| Crystal | Space group | Functional | Calculated GLLB-SC band gap [eV] |
|---|---|---|---|
| Co3Ga3O8 | R-3m | GLLB-SC | 0.93 |